DFT results

harmonic transition-state theory on RPBE//rev-vdW-DF2 gives Al-to-Sc ligand transfer on Al/Sc-terminated Al3Sc(111) (Al(CH3CH(CH2)CH3)3I* + ScI2* → Al(CH3CH(CH2)CH3)2I* + Sc(CH3CH(CH2)CH3)I2*) (remark: an adsorbate has partly split; the saddle is only one stage's, and another may be higher; the barrier may be too low, as DFT didn't follow the whole path; DFT didn't follow the whole path) a log10 of the forward rate constant in s⁻¹ (200 °C, per site at unit coverages) of 8.3, a log10 of the forward rate constant in s⁻¹ (300 °C, per site at unit coverages) of 9.0, a log10 of the forward rate constant in s⁻¹ (400 °C, per site at unit coverages) of 9.6 and a log10 of the backward rate constant in s⁻¹ (300 °C, per site at unit coverages) of 3.9.
harmonic transition-state theory on r2SCAN+rVV10//rev-vdW-DF2 predicts that the reaction RuO(dmpd)* → Ru(dmpd)* + O* on Ru(10-11) (dmpd: 2,4-dimethylpentadienyl) (remark: the same calculation in rev-vdW-DF2 missed its lab check on barriers) has a log10 of the forward rate constant in s⁻¹ (200 °C) of 10.6, a log10 of the forward rate constant in s⁻¹ (300 °C) of 11.0, a log10 of the forward rate constant in s⁻¹ (400 °C) of 11.3 and a log10 of the backward rate constant in s⁻¹ (300 °C, per site at unit coverages) of 6.0.
harmonic transition-state theory on rev-vdW-DF2 predicts that the dissociation of adsorbed SiH2CH2CHCH2 into adsorbed SiHCH2CHCH2 and H on the Ni/Si-terminated NiSi(111) surface (remark: this method missed its lab check on barriers; the barrier may be too low, as DFT didn't follow the whole path) has a log10 of the forward rate constant in s⁻¹ (200 °C) of 8.9, a log10 of the forward rate constant in s⁻¹ (300 °C) of 9.6 and a log10 of the forward rate constant in s⁻¹ (400 °C) of 10.1.
harmonic transition-state theory on rev-vdW-DF2 predicts that CH3Cl(ads) → CH3(ads) + Cl(ads) on Si-terminated Mo3Si(110) (remark: this method missed its lab check on barriers) has a log10 of the forward rate constant in s⁻¹ (200 °C) of 3.0, a log10 of the forward rate constant in s⁻¹ (300 °C) of 4.6, a log10 of the forward rate constant in s⁻¹ (400 °C) of 5.8, a log10 of the backward rate constant in s⁻¹ (300 °C, per site at unit coverages) of -6.6 and a log10 of the reaction probability per collision from the gas (300 °C) of -6.5.
harmonic transition-state theory on optB88-vdW//rev-vdW-DF2 gives the decomposition of surface-bound NHN to surface-bound NH and nitrogen adatom on Mo(321) (remark: the same calculation in rev-vdW-DF2 missed its lab check on barriers) a log10 of the forward rate constant in s⁻¹ (200 °C) of 12.1, a log10 of the forward rate constant in s⁻¹ (300 °C) of 12.3, a log10 of the forward rate constant in s⁻¹ (400 °C) of 12.4 and a log10 of the backward rate constant in s⁻¹ (300 °C, per site at unit coverages) of -7.2.
harmonic transition-state theory on optB88-vdW//rev-vdW-DF2 predicts that SiI3OCH3(ads) → CH3O(ads) + SiI3(ads) on TaSi2(10-12) with Si termination (remark: the same calculation in rev-vdW-DF2 missed its lab check on barriers; the path may rise further; only an estimate, as no saddle converged; further bonds break past the saddle) has a log10 of the forward rate constant in s⁻¹ (200 °C) of 8.3, a log10 of the forward rate constant in s⁻¹ (300 °C) of 8.9, a log10 of the forward rate constant in s⁻¹ (400 °C) of 9.4, a log10 of the backward rate constant in s⁻¹ (300 °C, per site at unit coverages) of -1.7 and a log10 of the reaction probability per collision from the gas (300 °C) of -2.8.
harmonic transition-state theory on r2SCAN+rVV10//rev-vdW-DF2 predicts that the reaction Ni(iPr-dad)2* → Ni(iPr-dad)* + iPr-dad* on Si-terminated NiSi2(111) (iPr-dad: 1,4-diisopropyl-1,4-diazabutadiene) (remark: the same calculation in rev-vdW-DF2 missed its lab check on barriers; the path may rise further; only an estimate, as no saddle converged) has a log10 of the forward rate constant in s⁻¹ (200 °C) of 4.0, a log10 of the forward rate constant in s⁻¹ (300 °C) of 5.5, a log10 of the forward rate constant in s⁻¹ (400 °C) of 6.6, a log10 of the backward rate constant in s⁻¹ (300 °C, per site at unit coverages) of -25.3 and a log10 of the reaction probability per collision from the gas (300 °C) of -1.6.
harmonic transition-state theory on optB88-vdW//rev-vdW-DF2 gives the reaction Ru(chd)* → Ru(cyclo[CH2CHCHCHCHCH])* + H* on Ru/Si-terminated CsCl-type RuSi(110) (chd: 1,3-cyclohexadiene) (remark: the same calculation in rev-vdW-DF2 missed its lab check on barriers; the barrier may be too low, as DFT didn't follow the whole path) a log10 of the forward rate constant in s⁻¹ (200 °C) of 8.6, a log10 of the forward rate constant in s⁻¹ (300 °C) of 9.4, a log10 of the forward rate constant in s⁻¹ (400 °C) of 10.0 and a log10 of the backward rate constant in s⁻¹ (300 °C, per site at unit coverages) of 9.3.
harmonic transition-state theory on RPBE//rev-vdW-DF2 predicts that the reaction cyclo[CCHCH(O)CHCHCH]* + O* → cyclo[CCCH(O)CHCHCH]* + OH* on Rh(211) has a log10 of the forward rate constant in s⁻¹ (200 °C, per site at unit coverages) of 1.8, a log10 of the forward rate constant in s⁻¹ (300 °C, per site at unit coverages) of 3.8, a log10 of the forward rate constant in s⁻¹ (400 °C, per site at unit coverages) of 5.2 and a log10 of the backward rate constant in s⁻¹ (300 °C, per site at unit coverages) of 0.5.
harmonic transition-state theory on rev-vdW-DF2 predicts that the decomposition of surface-bound CH3N(CH)NH to surface-bound CH3N(CH)N and hydrogen adatom on Pt(111) (remark: this method missed its lab check on barriers) has a log10 of the forward rate constant in s⁻¹ (200 °C) of 5.7, a log10 of the forward rate constant in s⁻¹ (300 °C) of 7.1, a log10 of the forward rate constant in s⁻¹ (400 °C) of 8.0 and a log10 of the backward rate constant in s⁻¹ (300 °C, per site at unit coverages) of 7.2.
harmonic transition-state theory on optB88-vdW//rev-vdW-DF2 predicts that H2O* dissociation to OH* + H* on O/Ir(111) with 5.8 O atoms/nm² (cell cross-section 1.03 nm^2) (remark: the same calculation in rev-vdW-DF2 missed its lab check on clean surfaces' barriers) has a log10 of the forward rate constant in s⁻¹ (200 °C) of 2.6, a log10 of the forward rate constant in s⁻¹ (300 °C) of 4.3, a log10 of the forward rate constant in s⁻¹ (400 °C) of 5.5 and a log10 of the backward rate constant in s⁻¹ (300 °C, per site at unit coverages) of 7.4.
harmonic transition-state theory on optB88-vdW//rev-vdW-DF2 gives CH2NH2_ad → CHNH2_ad + H_ad on PtSi (011) (Si-terminated, axes b < a < c) (remark: the same calculation in rev-vdW-DF2 missed its lab check on barriers) a log10 of the forward rate constant in s⁻¹ (200 °C) of 3.6, a log10 of the forward rate constant in s⁻¹ (300 °C) of 5.4, a log10 of the forward rate constant in s⁻¹ (400 °C) of 6.7 and a log10 of the backward rate constant in s⁻¹ (300 °C, per site at unit coverages) of 4.5.
harmonic transition-state theory on optB88-vdW//rev-vdW-DF2 gives the formation of Mo(NH2)F4* and F* from Mo(NH2)F5* on the Mo/N-terminated β-Mo2N(001) slab (remark: the same calculation in rev-vdW-DF2 missed its lab check on barriers) a log10 of the forward rate constant in s⁻¹ (200 °C) of 9.3, a log10 of the forward rate constant in s⁻¹ (300 °C) of 9.8, a log10 of the forward rate constant in s⁻¹ (400 °C) of 10.1 and a log10 of the backward rate constant in s⁻¹ (300 °C, per site at unit coverages) of -8.4.
harmonic transition-state theory on rev-vdW-DF2 predicts that the dissociation step cyclo[C(CH2CH3)(SiI)CHCHCHCH]_ads → CpEt_ads + SiI_ads on the CoSi2(111) slab terminated by Si (remark: this method missed its lab check on barriers) has a log10 of the forward rate constant in s⁻¹ (200 °C) of 5.2, a log10 of the forward rate constant in s⁻¹ (300 °C) of 6.9, a log10 of the forward rate constant in s⁻¹ (400 °C) of 8.0 and a log10 of the backward rate constant in s⁻¹ (300 °C, per site at unit coverages) of 4.1.
harmonic transition-state theory on rev-vdW-DF2 gives I loss from SiH3I* to give SiH3* and I* on the Si-terminated (210) facet of TiSi (axis convention b < c < a) (remark: this method missed its lab check on barriers; it probably has a faster way to split) a log10 of the forward rate constant in s⁻¹ (200 °C) of 12.3, a log10 of the forward rate constant in s⁻¹ (300 °C) of 12.3, a log10 of the forward rate constant in s⁻¹ (400 °C) of 12.3, a log10 of the backward rate constant in s⁻¹ (300 °C, per site at unit coverages) of 11.3 and a log10 of the reaction probability per collision from the gas (300 °C) of 0.0.
harmonic transition-state theory on RPBE//rev-vdW-DF2 gives Al(C2H5)Br2(ads) → AlBr2(ads) + C2H5(ads) on Al3Ta(110) with Al termination (remark: the saddle is mainly another motion than the bond's breaking) a log10 of the forward rate constant in s⁻¹ (200 °C) of 4.7, a log10 of the forward rate constant in s⁻¹ (300 °C) of 6.0, a log10 of the forward rate constant in s⁻¹ (400 °C) of 6.9, a log10 of the backward rate constant in s⁻¹ (300 °C, per site at unit coverages) of 9.3 and a log10 of the reaction probability per collision from the gas (300 °C) of -2.0.
harmonic transition-state theory on optB88-vdW//rev-vdW-DF2 gives the reaction Ni(CH3N(CH2)CH2CH(CH3)O)* → Ni* + CH3N(CH2)CH2CH(CH3)O* on Ni-terminated δ-Ni2Si(100) (axes b < a < c) (remark: the same calculation in rev-vdW-DF2 missed its lab check on barriers; the barrier may be too low, as DFT didn't follow the whole path; DFT didn't follow the whole path) a log10 of the forward rate constant in s⁻¹ (200 °C) of 3.2, a log10 of the forward rate constant in s⁻¹ (300 °C) of 5.0, a log10 of the forward rate constant in s⁻¹ (400 °C) of 6.2 and a log10 of the backward rate constant in s⁻¹ (300 °C, per site at unit coverages) of 3.1.
harmonic transition-state theory on optB88-vdW//rev-vdW-DF2 gives the reaction Rh(acac)2* → Rh(acac)* + acac* on Si-terminated MnP-type RhSi(011) (axes b < a < c) (acac: acetylacetonate) (remark: the same calculation in rev-vdW-DF2 missed its lab check on barriers) a log10 of the forward rate constant in s⁻¹ (200 °C) of 7.9, a log10 of the forward rate constant in s⁻¹ (300 °C) of 8.7, a log10 of the forward rate constant in s⁻¹ (400 °C) of 9.3 and a log10 of the backward rate constant in s⁻¹ (300 °C, per site at unit coverages) of 6.0.
harmonic transition-state theory on optB88-vdW//rev-vdW-DF2 predicts that the reaction Ti(N(CH3)2)(NH3)* → Ti(N(CH3)2)* + NH3* on N/Ti-terminated TiN(100) (remark: the same calculation in rev-vdW-DF2 missed its lab check on barriers) has a log10 of the forward rate constant in s⁻¹ (200 °C) of 3.0, a log10 of the forward rate constant in s⁻¹ (300 °C) of 4.8, a log10 of the forward rate constant in s⁻¹ (400 °C) of 6.0 and a log10 of the backward rate constant in s⁻¹ (300 °C, per site at unit coverages) of 8.2.
harmonic transition-state theory on RPBE//rev-vdW-DF2 predicts that SiHF* → SiF* + H* on the Si-terminated C54-TiSi2(111) surface (remark: the surface itself rearranges) has a log10 of the forward rate constant in s⁻¹ (200 °C) of 6.7, a log10 of the forward rate constant in s⁻¹ (300 °C) of 7.7, a log10 of the forward rate constant in s⁻¹ (400 °C) of 8.4 and a log10 of the backward rate constant in s⁻¹ (300 °C, per site at unit coverages) of 10.4.
harmonic transition-state theory on optB88-vdW//rev-vdW-DF2 gives the reaction CHCCH* → CHC* + CH* on Al-terminated RuAl(100) (remark: the same calculation in rev-vdW-DF2 missed its lab check on barriers) a log10 of the forward rate constant in s⁻¹ (200 °C) of -3.3, a log10 of the forward rate constant in s⁻¹ (300 °C) of -0.6, a log10 of the forward rate constant in s⁻¹ (400 °C) of 1.4 and a log10 of the backward rate constant in s⁻¹ (300 °C, per site at unit coverages) of 8.4.
harmonic transition-state theory on r2SCAN+rVV10//rev-vdW-DF2 gives C2H5(ads) → CH3CH(ads) + H(ads) on Si-terminated tetragonal MoSi2(112) (remark: the same calculation in rev-vdW-DF2 missed its lab check on barriers; the barrier may be too low, as DFT didn't follow the whole path) a log10 of the forward rate constant in s⁻¹ (200 °C) of -2.1, a log10 of the forward rate constant in s⁻¹ (300 °C) of 0.4, a log10 of the forward rate constant in s⁻¹ (400 °C) of 2.2 and a log10 of the backward rate constant in s⁻¹ (300 °C, per site at unit coverages) of 3.5.
harmonic transition-state theory on RPBE//rev-vdW-DF2 predicts that Rh(CH3CH(CH2)CH3)* → Rh* + CH3CH(CH2)CH3* on RhAl(110) (mixed Al/Rh termination) has a log10 of the forward rate constant in s⁻¹ (200 °C) of 1.0, a log10 of the forward rate constant in s⁻¹ (300 °C) of 3.0, a log10 of the forward rate constant in s⁻¹ (400 °C) of 4.4 and a log10 of the backward rate constant in s⁻¹ (300 °C, per site at unit coverages) of 7.8.
harmonic transition-state theory on optB88-vdW//rev-vdW-DF2 predicts that the reaction C2H2* → CHC* + H* on Si/Ti-terminated Ti5Si3(0001) (remark: the same calculation in rev-vdW-DF2 missed its lab check on barriers; the program warned about an electronic state; its magnetic state may differ from rev-vdW-DF2's; the barrier may be too low, as DFT didn't follow the whole path) has a log10 of the forward rate constant in s⁻¹ (200 °C) of 2.5, a log10 of the forward rate constant in s⁻¹ (300 °C) of 4.4, a log10 of the forward rate constant in s⁻¹ (400 °C) of 5.7 and a log10 of the backward rate constant in s⁻¹ (300 °C, per site at unit coverages) of -1.7.
harmonic transition-state theory on rev-vdW-DF2 gives OSiO_ad → SiO_ad + O_ad on IrSi (011) (Si-terminated, axes b < a < c) (remark: this method missed its lab check on barriers) a log10 of the forward rate constant in s⁻¹ (200 °C) of -0.2, a log10 of the forward rate constant in s⁻¹ (300 °C) of 2.2, a log10 of the forward rate constant in s⁻¹ (400 °C) of 3.9 and a log10 of the backward rate constant in s⁻¹ (300 °C, per site at unit coverages) of 12.2.
harmonic transition-state theory on optB88-vdW//rev-vdW-DF2 gives dissociation of adsorbed Co(CH2CHCH2) into Co* and CH2CHCH2* on Co(0001) (remark: the same calculation in rev-vdW-DF2 missed its lab check on barriers; no saddle, as the path falls straight to the products) a log10 of the forward rate constant in s⁻¹ (200 °C) of 9.0, a log10 of the forward rate constant in s⁻¹ (300 °C) of 9.5, a log10 of the forward rate constant in s⁻¹ (400 °C) of 9.9 and a log10 of the backward rate constant in s⁻¹ (300 °C, per site at unit coverages) of 8.6.
harmonic transition-state theory on rev-vdW-DF2 gives the dissociation of adsorbed Al(CH2CHCH2)I2 into adsorbed Al(CH2CHCH2)I and I on the Al/Ni-terminated NiAl(110) surface (remark: this method missed its lab check on barriers; a bond is so stretched that an adsorbate may be little more than its pieces) a log10 of the forward rate constant in s⁻¹ (200 °C) of 10.4, a log10 of the forward rate constant in s⁻¹ (300 °C) of 10.7 and a log10 of the forward rate constant in s⁻¹ (400 °C) of 10.9.
harmonic transition-state theory on optB88-vdW//rev-vdW-DF2 gives AlH(CH3)(ads) → Al(CH3)(ads) + H(ads) on Al-terminated θ-phase CuAl2(001) (remark: the same calculation in rev-vdW-DF2 missed its lab check on barriers; the surface itself rearranges) a log10 of the forward rate constant in s⁻¹ (200 °C) of 8.7, a log10 of the forward rate constant in s⁻¹ (300 °C) of 9.6, a log10 of the forward rate constant in s⁻¹ (400 °C) of 10.2 and a log10 of the backward rate constant in s⁻¹ (300 °C, per site at unit coverages) of 12.3.
harmonic transition-state theory on optB88-vdW//rev-vdW-DF2 predicts that Al(CH3CH(CH2)CH3)(acac)* dissociation into Al(acac)* and CH3CH(CH2)CH3* on Al/Ir-terminated IrAl(110) (acac: acetylacetonate) (remark: the same calculation in rev-vdW-DF2 missed its lab check on barriers) has a log10 of the forward rate constant in s⁻¹ (200 °C) of 4.1, a log10 of the forward rate constant in s⁻¹ (300 °C) of 6.0, a log10 of the forward rate constant in s⁻¹ (400 °C) of 7.4 and a log10 of the backward rate constant in s⁻¹ (300 °C, per site at unit coverages) of 5.3.
harmonic transition-state theory on r2SCAN+rVV10//rev-vdW-DF2 gives the surface reaction Al(CH3CH(CH2)CH3)2Br(ads) → Al(CH3CH(CH2)CH3)Br(ads) + CH3CH(CH2)CH3(ads) on Al3Ti(110) with Al termination (remark: the same calculation in rev-vdW-DF2 missed its lab check on barriers; no saddle, as the path falls straight to the products) a log10 of the forward rate constant in s⁻¹ (200 °C) of 13.0, a log10 of the forward rate constant in s⁻¹ (300 °C) of 13.1, a log10 of the forward rate constant in s⁻¹ (400 °C) of 13.1, a log10 of the backward rate constant in s⁻¹ (300 °C, per site at unit coverages) of 10.1 and a log10 of the reaction probability per collision from the gas (300 °C) of 0.0.